Relaxed structures from a DFT study of CHCCHCHC adsorbed on Ir(100)

They can include metastable forms and reference structures, such as a clean host or a free molecule. Learned potentials proposed many of the starting structures, and made any amorphous part.

A slab (C5H3Ir80), relaxed in rev-vdW-DF2 with the first 48 atoms held:
88
Lattice="10.9144 0 0 0 10.9144 0 0 0 25" pbc="T T F"
Ir 0 0 6
Ir 2.729 0 6
Ir 5.457 0 6
Ir 8.186 0 6
Ir 0 2.729 6
Ir 2.729 2.729 6
Ir 5.457 2.729 6
Ir 8.186 2.729 6
Ir 0 5.457 6
Ir 2.729 5.457 6
Ir 5.457 5.457 6
Ir 8.186 5.457 6
Ir 0 8.186 6
Ir 2.729 8.186 6
Ir 5.457 8.186 6
Ir 8.186 8.186 6
Ir 1.364 1.364 7.929
Ir 4.093 1.364 7.929
Ir 6.822 1.364 7.929
Ir 9.55 1.364 7.929
Ir 1.364 4.093 7.929
Ir 4.093 4.093 7.929
Ir 6.822 4.093 7.929
Ir 9.55 4.093 7.929
Ir 1.364 6.822 7.929
Ir 4.093 6.822 7.929
Ir 6.822 6.822 7.929
Ir 9.55 6.822 7.929
Ir 1.364 9.55 7.929
Ir 4.093 9.55 7.929
Ir 6.822 9.55 7.929
Ir 9.55 9.55 7.929
Ir 0 0 9.859
Ir 2.729 0 9.859
Ir 5.457 0 9.859
Ir 8.186 0 9.859
Ir 0 2.729 9.859
Ir 2.729 2.729 9.859
Ir 5.457 2.729 9.859
Ir 8.186 2.729 9.859
Ir 0 5.457 9.859
Ir 2.729 5.457 9.859
Ir 5.457 5.457 9.859
Ir 8.186 5.457 9.859
Ir 0 8.186 9.859
Ir 2.729 8.186 9.859
Ir 5.457 8.186 9.859
Ir 8.186 8.186 9.859
Ir 1.366 1.351 11.828
Ir 4.093 1.367 11.818
Ir 6.82 1.351 11.828
Ir 9.55 1.362 11.832
Ir 1.359 4.094 11.812
Ir 4.093 4.107 11.795
Ir 6.827 4.094 11.812
Ir 9.55 4.094 11.824
Ir 1.357 6.831 11.812
Ir 4.093 6.829 11.821
Ir 6.829 6.831 11.812
Ir 9.55 6.818 11.82
Ir 1.356 9.545 11.805
Ir 4.093 9.543 11.818
Ir 6.829 9.545 11.805
Ir 9.55 9.554 11.815
Ir 0.001 2.73 13.638
Ir 8.185 2.73 13.638
Ir 0.007 5.463 13.637
Ir 8.179 5.463 13.637
Ir 0 8.186 13.637
Ir 2.715 8.19 13.637
Ir 5.47 8.19 13.637
Ir 8.186 8.186 13.637
Ir 0.009 10.906 13.642
Ir 8.177 10.906 13.642
Ir 2.725 2.769 13.673
Ir 5.46 2.769 13.673
Ir 2.744 5.465 13.696
Ir 5.442 5.466 13.696
Ir 2.709 10.91 13.755
Ir 5.477 10.91 13.755
C 4.093 0.49 15.03
C 4.095 3.376 15.194
C 4.093 4.826 15.186
H 4.092 5.382 16.136
C 4.093 1.169 16.291
C 4.093 2.537 16.378
H 4.091 0.551 17.194
H 4.089 3.014 17.365

A slab (C5H3Ir80), relaxed in rev-vdW-DF2 with the first 48 atoms held:
88
Lattice="10.9144 0 0 0 10.9144 0 0 0 25" pbc="T T F"
Ir 0 0 6
Ir 2.729 0 6
Ir 5.457 0 6
Ir 8.186 0 6
Ir 0 2.729 6
Ir 2.729 2.729 6
Ir 5.457 2.729 6
Ir 8.186 2.729 6
Ir 0 5.457 6
Ir 2.729 5.457 6
Ir 5.457 5.457 6
Ir 8.186 5.457 6
Ir 0 8.186 6
Ir 2.729 8.186 6
Ir 5.457 8.186 6
Ir 8.186 8.186 6
Ir 1.364 1.364 7.929
Ir 4.093 1.364 7.929
Ir 6.822 1.364 7.929
Ir 9.55 1.364 7.929
Ir 1.364 4.093 7.929
Ir 4.093 4.093 7.929
Ir 6.822 4.093 7.929
Ir 9.55 4.093 7.929
Ir 1.364 6.822 7.929
Ir 4.093 6.822 7.929
Ir 6.822 6.822 7.929
Ir 9.55 6.822 7.929
Ir 1.364 9.55 7.929
Ir 4.093 9.55 7.929
Ir 6.822 9.55 7.929
Ir 9.55 9.55 7.929
Ir 0 0 9.859
Ir 2.729 0 9.859
Ir 5.457 0 9.859
Ir 8.186 0 9.859
Ir 0 2.729 9.859
Ir 2.729 2.729 9.859
Ir 5.457 2.729 9.859
Ir 8.186 2.729 9.859
Ir 0 5.457 9.859
Ir 2.729 5.457 9.859
Ir 5.457 5.457 9.859
Ir 8.186 5.457 9.859
Ir 0 8.186 9.859
Ir 2.729 8.186 9.859
Ir 5.457 8.186 9.859
Ir 8.186 8.186 9.859
Ir 1.359 1.373 11.821
Ir 4.089 1.37 11.818
Ir 6.822 1.36 11.819
Ir 9.544 1.364 11.816
Ir 1.382 4.114 11.781
Ir 4.095 4.096 11.805
Ir 6.831 4.07 11.828
Ir 9.553 4.091 11.807
Ir 1.363 6.831 11.809
Ir 4.096 6.817 11.815
Ir 6.815 6.795 11.816
Ir 9.545 6.806 11.815
Ir 4.073 9.543 11.808
Ir 6.812 9.537 11.814
Ir 9.531 9.543 11.821
Ir 1.336 9.568 11.838
Ir 2.721 0.001 13.639
Ir 2.73 2.745 13.63
Ir 5.454 5.438 13.638
Ir 8.189 5.418 13.645
Ir 0.015 5.467 13.628
Ir 2.734 5.46 13.632
Ir 8.172 8.124 13.631
Ir 2.722 8.187 13.635
Ir 5.443 8.176 13.634
Ir 10.906 8.178 13.64
Ir 5.458 2.723 13.701
Ir 0.087 2.804 13.704
Ir 8.139 10.745 13.734
Ir 5.413 10.905 13.686
Ir 10.885 10.908 13.719
Ir 8.23 2.675 13.89
C 9.837 1.934 14.922
C 7.394 1.281 15.174
C 5.956 1.36 15.192
C 9.698 0.763 15.717
C 8.298 0.381 15.848
H 5.396 1.35 16.137
H 10.464 0.422 16.42
H 7.96 10.547 16.569

A slab (C5H3Ir80), relaxed in rev-vdW-DF2 with the first 48 atoms held:
88
Lattice="10.9144 0 0 0 10.9144 0 0 0 25" pbc="T T F"
Ir 0 0 6
Ir 2.729 0 6
Ir 5.457 0 6
Ir 8.186 0 6
Ir 0 2.729 6
Ir 2.729 2.729 6
Ir 5.457 2.729 6
Ir 8.186 2.729 6
Ir 0 5.457 6
Ir 2.729 5.457 6
Ir 5.457 5.457 6
Ir 8.186 5.457 6
Ir 0 8.186 6
Ir 2.729 8.186 6
Ir 5.457 8.186 6
Ir 8.186 8.186 6
Ir 1.364 1.364 7.929
Ir 4.093 1.364 7.929
Ir 6.822 1.364 7.929
Ir 9.55 1.364 7.929
Ir 1.364 4.093 7.929
Ir 4.093 4.093 7.929
Ir 6.822 4.093 7.929
Ir 9.55 4.093 7.929
Ir 1.364 6.822 7.929
Ir 4.093 6.822 7.929
Ir 6.822 6.822 7.929
Ir 9.55 6.822 7.929
Ir 1.364 9.55 7.929
Ir 4.093 9.55 7.929
Ir 6.822 9.55 7.929
Ir 9.55 9.55 7.929
Ir 0 0 9.859
Ir 2.729 0 9.859
Ir 5.457 0 9.859
Ir 8.186 0 9.859
Ir 0 2.729 9.859
Ir 2.729 2.729 9.859
Ir 5.457 2.729 9.859
Ir 8.186 2.729 9.859
Ir 0 5.457 9.859
Ir 2.729 5.457 9.859
Ir 5.457 5.457 9.859
Ir 8.186 5.457 9.859
Ir 0 8.186 9.859
Ir 2.729 8.186 9.859
Ir 5.457 8.186 9.859
Ir 8.186 8.186 9.859
Ir 6.806 1.34 11.839
Ir 1.36 1.365 11.802
Ir 4.09 1.37 11.831
Ir 9.545 1.362 11.813
Ir 1.353 4.081 11.8
Ir 4.092 4.095 11.819
Ir 6.829 4.081 11.807
Ir 9.549 4.093 11.816
Ir 1.367 6.823 11.807
Ir 4.099 6.826 11.813
Ir 6.83 6.818 11.813
Ir 9.561 6.816 11.814
Ir 6.827 9.546 11.813
Ir 1.372 9.562 11.822
Ir 4.09 9.559 11.83
Ir 9.563 9.55 11.813
Ir 0 0.008 13.637
Ir 2.711 2.747 13.632
Ir 5.461 2.748 13.643
Ir 8.184 2.729 13.638
Ir 10.911 2.732 13.633
Ir 0.013 5.449 13.633
Ir 8.182 5.449 13.635
Ir 0.011 8.178 13.634
Ir 8.229 8.18 13.63
Ir 8.207 10.907 13.641
Ir 2.737 5.455 13.7
Ir 5.442 5.452 13.706
Ir 2.687 8.159 13.708
Ir 5.591 8.164 13.716
Ir 2.638 0.022 13.767
Ir 5.544 0.006 13.792
C 3.967 10.629 15.035
C 4.05 7.593 15.115
C 4.058 6.132 15.166
C 4.979 8.459 15.8
C 4.887 9.924 15.823
H 4.078 5.614 16.136
H 5.666 8.014 16.528
H 5.418 10.442 16.628

A slab (C5H3Ir80), relaxed in rev-vdW-DF2 with the first 48 atoms held:
88
Lattice="10.9144 0 0 0 10.9144 0 0 0 25" pbc="T T F"
Ir 0 0 6
Ir 2.729 0 6
Ir 5.457 0 6
Ir 8.186 0 6
Ir 0 2.729 6
Ir 2.729 2.729 6
Ir 5.457 2.729 6
Ir 8.186 2.729 6
Ir 0 5.457 6
Ir 2.729 5.457 6
Ir 5.457 5.457 6
Ir 8.186 5.457 6
Ir 0 8.186 6
Ir 2.729 8.186 6
Ir 5.457 8.186 6
Ir 8.186 8.186 6
Ir 1.364 1.364 7.929
Ir 4.093 1.364 7.929
Ir 6.822 1.364 7.929
Ir 9.55 1.364 7.929
Ir 1.364 4.093 7.929
Ir 4.093 4.093 7.929
Ir 6.822 4.093 7.929
Ir 9.55 4.093 7.929
Ir 1.364 6.822 7.929
Ir 4.093 6.822 7.929
Ir 6.822 6.822 7.929
Ir 9.55 6.822 7.929
Ir 1.364 9.55 7.929
Ir 4.093 9.55 7.929
Ir 6.822 9.55 7.929
Ir 9.55 9.55 7.929
Ir 0 0 9.859
Ir 2.729 0 9.859
Ir 5.457 0 9.859
Ir 8.186 0 9.859
Ir 0 2.729 9.859
Ir 2.729 2.729 9.859
Ir 5.457 2.729 9.859
Ir 8.186 2.729 9.859
Ir 0 5.457 9.859
Ir 2.729 5.457 9.859
Ir 5.457 5.457 9.859
Ir 8.186 5.457 9.859
Ir 0 8.186 9.859
Ir 2.729 8.186 9.859
Ir 5.457 8.186 9.859
Ir 8.186 8.186 9.859
Ir 1.362 1.363 11.807
Ir 4.082 1.371 11.814
Ir 6.814 1.368 11.813
Ir 9.544 1.36 11.813
Ir 1.376 4.105 11.8
Ir 4.095 4.093 11.816
Ir 6.814 4.105 11.807
Ir 9.551 4.092 11.819
Ir 1.369 6.821 11.802
Ir 4.098 6.824 11.813
Ir 6.837 6.846 11.839
Ir 9.553 6.816 11.83
Ir 1.357 9.539 11.823
Ir 9.553 9.541 11.83
Ir 4.08 9.55 11.813
Ir 6.817 9.555 11.814
Ir 2.718 0.008 13.634
Ir 5.414 0.006 13.63
Ir 2.716 2.737 13.633
Ir 5.461 2.737 13.635
Ir 0.018 5.439 13.632
Ir 8.182 5.439 13.643
Ir 2.732 5.455 13.633
Ir 5.459 5.457 13.638
Ir 2.729 8.178 13.637
Ir 5.436 8.194 13.64
Ir 0.041 0.027 13.708
Ir 8.052 0.024 13.717
Ir 8.201 2.735 13.706
Ir 10.906 2.731 13.7
Ir 0.09 8.164 13.767
Ir 8.101 8.18 13.793
C 9.677 8.476 15.035
C 9.594 0.596 15.115
C 9.587 2.057 15.166
C 8.758 9.181 15.823
C 8.666 10.646 15.801
H 9.565 2.577 16.136
H 7.978 0.177 16.53
H 8.227 8.663 16.629

A slab (C5H3Ir80), relaxed in rev-vdW-DF2 with the first 48 atoms held:
88
Lattice="10.9144 0 0 0 10.9144 0 0 0 25" pbc="T T F"
Ir 0 0 6
Ir 2.729 0 6
Ir 5.457 0 6
Ir 8.186 0 6
Ir 0 2.729 6
Ir 2.729 2.729 6
Ir 5.457 2.729 6
Ir 8.186 2.729 6
Ir 0 5.457 6
Ir 2.729 5.457 6
Ir 5.457 5.457 6
Ir 8.186 5.457 6
Ir 0 8.186 6
Ir 2.729 8.186 6
Ir 5.457 8.186 6
Ir 8.186 8.186 6
Ir 1.364 1.364 7.929
Ir 4.093 1.364 7.929
Ir 6.822 1.364 7.929
Ir 9.55 1.364 7.929
Ir 1.364 4.093 7.929
Ir 4.093 4.093 7.929
Ir 6.822 4.093 7.929
Ir 9.55 4.093 7.929
Ir 1.364 6.822 7.929
Ir 4.093 6.822 7.929
Ir 6.822 6.822 7.929
Ir 9.55 6.822 7.929
Ir 1.364 9.55 7.929
Ir 4.093 9.55 7.929
Ir 6.822 9.55 7.929
Ir 9.55 9.55 7.929
Ir 0 0 9.859
Ir 2.729 0 9.859
Ir 5.457 0 9.859
Ir 8.186 0 9.859
Ir 0 2.729 9.859
Ir 2.729 2.729 9.859
Ir 5.457 2.729 9.859
Ir 8.186 2.729 9.859
Ir 0 5.457 9.859
Ir 2.729 5.457 9.859
Ir 5.457 5.457 9.859
Ir 8.186 5.457 9.859
Ir 0 8.186 9.859
Ir 2.729 8.186 9.859
Ir 5.457 8.186 9.859
Ir 8.186 8.186 9.859
Ir 1.35 1.363 11.828
Ir 4.094 1.37 11.812
Ir 6.831 1.371 11.812
Ir 9.545 1.372 11.805
Ir 1.362 4.093 11.832
Ir 4.094 4.093 11.824
Ir 6.818 4.093 11.819
Ir 9.554 4.093 11.815
Ir 1.35 6.823 11.828
Ir 4.094 6.816 11.812
Ir 6.831 6.814 11.812
Ir 9.545 6.813 11.805
Ir 1.367 9.55 11.818
Ir 9.543 9.55 11.817
Ir 4.107 9.55 11.795
Ir 6.829 9.55 11.821
Ir 8.19 0.013 13.637
Ir 2.73 2.728 13.638
Ir 5.463 2.721 13.637
Ir 8.186 2.729 13.637
Ir 10.906 2.72 13.642
Ir 2.73 5.458 13.638
Ir 5.463 5.464 13.637
Ir 8.186 5.457 13.637
Ir 10.907 5.466 13.642
Ir 8.19 8.173 13.637
Ir 2.768 0.003 13.672
Ir 2.77 8.182 13.673
Ir 5.466 8.2 13.696
Ir 5.465 10.899 13.697
Ir 10.91 0.019 13.755
Ir 10.91 8.167 13.755
C 0.487 9.551 15.031
C 4.824 9.549 15.186
C 3.374 9.552 15.193
H 5.377 9.546 16.138
C 1.167 9.548 16.291
C 2.535 9.55 16.378
H 0.55 9.546 17.195
H 3.013 9.552 17.363
